[PBEsol] LaMnSbO6 (P312), +2% isotropic strain within the (0001) plane: strain component in the direction normal to (0001) = -2.194 %
[r2SCAN] CaY3Al8 (R3m), -3% isotropic strain within the (0001) plane: strain component in the direction normal to (0001) = 1.902 %
[HSE06] CdIn4P4S (R3m), +1% isotropic strain within the (0001) plane: strain component in the direction normal to (0001) = -0.660 %
[HSE06] Li14Mn2O9 (P-3), +1% biaxial strain in the (0001) plane: strain component in the direction normal to (0001) = -0.756 %
[r2SCAN] WMo5N3 (P3m1), +2% biaxial strain in the (0001) plane: strain component in the direction normal to (0001) = -1.638 %
[r²SCAN+D3(BJ)] Zr2TiS2Se4 (P3m1), +2% isotropic strain within the (0001) plane: strain component in the direction normal to (0001) = -0.960 %
[HSE06] Y2C3N6 (R-3c), +3.6% isotropic strain within the (0001) plane: strain component in the direction normal to (0001) = -1.866 %
[PBEsol] Fe5Co2Pt (R3m), +3% isotropic strain within the (0001) plane: strain component in the direction normal to (0001) = -1.694 %
[r²SCAN+D3(BJ)] ordered ZrPtSe2.5Te1.5 (P3m1), +1.2% isotropic strain within the (0001) plane: strain component in the direction normal to (0001) = -1.185 %
[HSE06] Rb2CaSe2O8 (R-3m), -1.5% isotropic strain within the (0001) plane: strain component in the direction normal to (0001) = 0.960 %
[r2SCAN] NbGeC2 (P3m1), +1% biaxial strain in the (0001) plane: strain component in the direction normal to (0001) = -0.576 %
[r2SCAN] Ca2PdAu3In2 (P3m1), +1% isotropic strain within the (0001) plane: strain component in the direction normal to (0001) = -0.908 %
[r2SCAN] Mg2NiGaO6 (R3), -0.5% isotropic strain within the (0001) plane: strain component in the direction normal to (0001) = 0.516 %
[r2SCAN] BaRh3Zn2 (P6/mmm), -1.2% isotropic strain within the (0001) plane: strain component in the direction normal to (0001) = 0.940 %
[r2SCAN] Ga6NP5 (P3m1), +1% isotropic strain within the (0001) plane: strain component in the direction normal to (0001) = -0.451 %
[r²SCAN+rVV10] Sn5Se6 (R-3m), +1% biaxial strain in the (0001) plane: strain component in the direction normal to (0001) = -1.214 %
[r2SCAN] Sc3RuCoGa4 (P-6), -1.6% isotropic strain within the (0001) plane: strain component in the direction normal to (0001) = 1.951 %
[PBEsol] CuAlF6 (P-3), -1.6% biaxial strain in the (0001) plane (remark: doubtful): strain component in the direction normal to (0001) = 0.901 %
[r2SCAN] Pt3Cu4 (R3m), -2% isotropic strain within the (0001) plane: strain component in the direction normal to (0001) = 1.881 %
[r2SCAN] Pt3Ir2Co5 (P3m1), +1.5% isotropic strain within the (0001) plane: strain component in the direction normal to (0001) = -1.327 %
[HSE06] Ag4CuCl5 (R3m), +0.8% biaxial strain in the (0001) plane: strain component in the direction normal to (0001) = -0.929 %
[r2SCAN] Mg4Zn3O7 (R-3m), -1% isotropic strain within the (0001) plane: strain component in the direction normal to (0001) = 0.553 %
[r2SCAN] Sc5Ge3 (P6_3/mcm), +1.5% isotropic strain within the (0001) plane: strain component in the direction normal to (0001) = -0.674 %
[r2SCAN] ordered PbS0.25Te0.75 (R-3m), -3% isotropic strain within the (0001) plane: strain component in the direction normal to (0001) = 3.174 %